DFT results

Br2 Fr5 H3 (C2/m, #12) was studied in r²SCAN+rVV10 shifted to the HSE06 gap, where its refractive index extrapolated to infinite wavelength equals 1.72, its high-frequency dielectric constant ε∞ equals 2.94, its RI at 589 nm equals 1.76, its optical anisotropy Δn in the long-wavelength limit equals 0.011, its birefringence Δn at 589 nm equals 0.014 and its Abbe number equals 21.
Within r²SCAN+rVV10 shifted to the HSE06 gap, C13H17NO3SSe2 (P-1, #2) is found to have a refractive index extrapolated to infinite wavelength of 1.80, a high-frequency dielectric constant ε∞ of 3.26, a RI at 589 nm of 1.85, an optical anisotropy Δn in the long-wavelength limit of 0.152, a birefringence Δn at 589 nm of 0.186 and an optical absorption edge at 1 μm⁻¹ (direct transitions only) of 2.69 eV.
I6 Sb1 Y1 (C2, #5) was studied in r²SCAN shifted to the HSE06 gap + SOC, where its refractive index extrapolated to infinite wavelength equals 2.42, its high-frequency dielectric constant ε∞ equals 5.84, its RI at 589 nm equals 2.69, its optical anisotropy Δn in the long-wavelength limit equals 0.070, its birefringence Δn at 589 nm equals 0.123 and its Abbe number equals 5.4.
Cs2 Pb2 Se1 Te2 (C2/m, #12) was studied in r²SCAN shifted to the HSE06 gap + SOC, where its refractive index extrapolated to infinite wavelength equals 2.92, its high-frequency dielectric constant ε∞ equals 8.50, its RI at 589 nm equals 3.18, its optical anisotropy Δn in the long-wavelength limit equals 0.554, its birefringence Δn at 589 nm equals 0.881 and its optical absorption edge at 1 μm⁻¹ (direct transitions only) equals 1.14 eV.
Within r²SCAN+rVV10 shifted to the HSE06 gap, Ag1 Br1 I1 (P-1, #2) is found to have a refractive index extrapolated to infinite wavelength of 2.66, a high-frequency dielectric constant ε∞ of 7.10, a RI at 589 nm of 2.86, an optical anisotropy Δn in the long-wavelength limit of 1.513, a birefringence Δn at 589 nm of 1.779 and an optical absorption edge at 1 μm⁻¹ (direct transitions only) of 1.77 eV.
Ca1 O7 U2 (R-3m, #166) was studied in r²SCAN shifted to the HSE06 gap, where its refractive index extrapolated to infinite wavelength equals 2.47, its high-frequency dielectric constant ε∞ equals 6.08, its RI at 589 nm equals 2.62, its optical anisotropy Δn in the long-wavelength limit equals 0.058, its birefringence Δn at 589 nm equals 0.128 and its Abbe number equals 11.
Within r²SCAN+rVV10 shifted to the HSE06 gap, CsNbOCl4 (C2) is found to have a refractive index extrapolated to infinite wavelength of 1.93, a high-frequency dielectric constant ε∞ of 3.72, a RI at 589 nm of 2.00, an optical anisotropy Δn in the long-wavelength limit of 0.108, a birefringence Δn at 589 nm of 0.148 and an Abbe number of 18.
RbSr2IO6 (R-3) was studied in r²SCAN shifted to the HSE06 gap, where its refractive index extrapolated to infinite wavelength equals 1.74, its high-frequency dielectric constant ε∞ equals 3.03, its RI at 589 nm equals 1.76, its optical anisotropy Δn in the long-wavelength limit equals 0.001, its birefringence Δn at 589 nm equals 0.002 and its Abbe number equals 49.